Calculated properties

Compound  Space group  Functional  Result
Sr2FeO3  Immm  r2SCAN+U  zz component of the Sr electric-field-gradient tensor in its principal axis system 0.60 ×10²¹ V/m²; (Vxx − Vyy)/Vzz at the Sr site 0.86; modulus of the strontium nuclear quadrupole coupling e²Qq/h 4.45 MHz; maximum strontium nuclear quadrupole resonance (NQR) frequency 0.696 MHz; zz component of the Fe electric-field-gradient tensor in its principal axis system 5.22 ×10²¹ V/m²; (Vxx − Vyy)/Vzz at the Fe site 0.17
ordered Ga0.5Al1.5O3  R-3, #148  DFT (r2SCAN)  zz component of the Ga electric-field-gradient tensor in its principal axis system 2.50 ×10²¹ V/m²; (Vxx − Vyy)/Vzz at the Ga site 0.00; modulus of the gallium nuclear quadrupole coupling e²Qq/h 10.3 MHz; maximum gallium nuclear quadrupole resonance (NQR) frequency 5.16 MHz
Ag2ZnSn  P4/mmm, #123  DFT (r2SCAN)  zz component of the Sn electric-field-gradient tensor in its principal axis system 7.79 ×10²¹ V/m²; (Vxx − Vyy)/Vzz at the Sn site 0.00
La4Pd2Ag5  P2/m, #10  DFT (r2SCAN)  zz component of the Pd electric-field-gradient tensor in its principal axis system 12.7 ×10²¹ V/m²; (Vxx − Vyy)/Vzz at the Pd site 0.72; modulus of the palladium nuclear quadrupole coupling e²Qq/h 203 MHz; maximum palladium nuclear quadrupole resonance (NQR) frequency 56.4 MHz
CaYPd2  P4/mmm  DFT (r2SCAN)  zz component of the Ca electric-field-gradient tensor in its principal axis system -0.40 ×10²¹ V/m²; (Vxx − Vyy)/Vzz at the Ca site 0.00; modulus of the calcium nuclear quadrupole coupling e²Qq/h 0.393 MHz; maximum calcium nuclear quadrupole resonance (NQR) frequency 0.084 MHz; zz component of the Y electric-field-gradient tensor in its principal axis system 1.65 ×10²¹ V/m²; (Vxx − Vyy)/Vzz at the Y site 0.00
CdP15  P-1  r2SCAN+rVV10  zz component of the Cd electric-field-gradient tensor in its principal axis system -14.7 ×10²¹ V/m²; (Vxx − Vyy)/Vzz at the Cd site 0.65
Ba4AgI5  Immm, #71  r2SCAN+rVV10  zz component of the Ag electric-field-gradient tensor in its principal axis system -11.0 ×10²¹ V/m²; (Vxx − Vyy)/Vzz at the Ag site 0.71
NiPd4Pt2  Cmmm  DFT (r2SCAN)  zz component of the Ni electric-field-gradient tensor in its principal axis system 3.18 ×10²¹ V/m²; (Vxx − Vyy)/Vzz at the Ni site 0.17; modulus of the nickel nuclear quadrupole coupling e²Qq/h 12.5 MHz; maximum nickel nuclear quadrupole resonance (NQR) frequency 6.26 MHz